CaMoB$_{4}$ (P6/mmm, hexagonal)
functional: r²SCAN
main component V$_{zz}$ of the EFG tensor at Ca: -2.59 ×10²¹ V/m²
Ca quadrupolar asymmetry parameter η$_{Q}$: 0.00
abs(C$_{Q}$) for Ca: 2.56 MHz
highest ν$_{NQR}$(Ca): 0.548 MHz
main component V$_{zz}$ of the EFG tensor at Mo: -1.73 ×10²¹ V/m²
Mo quadrupolar asymmetry parameter η$_{Q}$: 0.00

LiPdF$_{6}$ (R-3, rhombohedral)
functional: r²SCAN
main component V$_{zz}$ of the EFG tensor at Li: -0.02 ×10²¹ V/m²
main component V$_{zz}$ of the EFG tensor at F: 21.6 ×10²¹ V/m²
F quadrupolar asymmetry parameter η$_{Q}$: 0.13

Ti4PN2S (P-6m2)
functional: r²SCAN
main component V$_{zz}$ of the EFG tensor at P: -2.83 ×10²¹ V/m²
P quadrupolar asymmetry parameter η$_{Q}$: 0.00
main component V$_{zz}$ of the EFG tensor at N: -0.03 ×10²¹ V/m²
main component V$_{zz}$ of the EFG tensor at S: 3.00 ×10²¹ V/m²
S quadrupolar asymmetry parameter η$_{Q}$: 0.00
abs(C$_{Q}$) for S: 5.03 MHz

V(PO$_{4}$)Cl (C2/c, monoclinic)
functional: r²SCAN+U
main component V$_{zz}$ of the EFG tensor at Cl: 14.3 ×10²¹ V/m²
Cl quadrupolar asymmetry parameter η$_{Q}$: 0.98
abs(C$_{Q}$) for Cl: 28.2 MHz
highest ν$_{NQR}$(Cl): 16.2 MHz

CsNiUS$_{3}$ (Cmcm, orthorhombic)
functional: r²SCAN+rVV10
main component V$_{zz}$ of the EFG tensor at Cs: 8.11 ×10²¹ V/m²
Cs quadrupolar asymmetry parameter η$_{Q}$: 0.76
abs(C$_{Q}$) for Cs: 0.673 MHz
highest ν$_{NQR}$(Cs): 0.135 MHz
main component V$_{zz}$ of the EFG tensor at Ni: -4.91 ×10²¹ V/m²
Ni quadrupolar asymmetry parameter η$_{Q}$: 0.50

Mg$_{4}$AgZn (I422, tetragonal)
functional: r²SCAN
main component V$_{zz}$ of the EFG tensor at Mg: 1.03 ×10²¹ V/m²
Mg quadrupolar asymmetry parameter η$_{Q}$: 0.87
abs(C$_{Q}$) for Mg: 4.96 MHz
highest ν$_{NQR}$(Mg): 1.34 MHz
main component V$_{zz}$ of the EFG tensor at Ag: -5.48 ×10²¹ V/m²
Ag quadrupolar asymmetry parameter η$_{Q}$: 0.00

Zr$_{5}$Sn$_{3}$Te (P6$_{3}$/mcm, hexagonal)
functional: r²SCAN
main component V$_{zz}$ of the EFG tensor at Sn: 9.53 ×10²¹ V/m²
Sn quadrupolar asymmetry parameter η$_{Q}$: 0.41
main component V$_{zz}$ of the EFG tensor at Te: 6.46 ×10²¹ V/m²
Te quadrupolar asymmetry parameter η$_{Q}$: 0.00

ScAg$_{2}$Si$_{2}$ (I4/mmm, tetragonal)
functional: r²SCAN
main component V$_{zz}$ of the EFG tensor at Sc: 1.17 ×10²¹ V/m²
Sc quadrupolar asymmetry parameter η$_{Q}$: 0.00
abs(C$_{Q}$) for Sc: 6.25 MHz
highest ν$_{NQR}$(Sc): 1.34 MHz
main component V$_{zz}$ of the EFG tensor at Ag: -2.42 ×10²¹ V/m²
Ag quadrupolar asymmetry parameter η$_{Q}$: 0.00

Ra2SnO4 (I4/mmm)
functional: r²SCAN
main component V$_{zz}$ of the EFG tensor at Ra: -3.84 ×10²¹ V/m²
Ra quadrupolar asymmetry parameter η$_{Q}$: 0.00
main component V$_{zz}$ of the EFG tensor at Sn: -12.3 ×10²¹ V/m²
Sn quadrupolar asymmetry parameter η$_{Q}$: 0.00

SmK3Si2O7 (No. 193)
functional: r²SCAN
main component V$_{zz}$ of the EFG tensor at Si: 2.58 ×10²¹ V/m²
Si quadrupolar asymmetry parameter η$_{Q}$: 0.11

WNi$_{15}$Al$_{4}$ (P4/mmm, tetragonal)
functional: r²SCAN
main component V$_{zz}$ of the EFG tensor at W: 4.15 ×10²¹ V/m²
W quadrupolar asymmetry parameter η$_{Q}$: 0.00

LiSiH$_{6}$I (P1, triclinic)
functional: r²SCAN+rVV10
main component V$_{zz}$ of the EFG tensor at I: -12.2 ×10²¹ V/m²
I quadrupolar asymmetry parameter η$_{Q}$: 0.15
abs(C$_{Q}$) for I: 203 MHz
highest ν$_{NQR}$(I): 60.6 MHz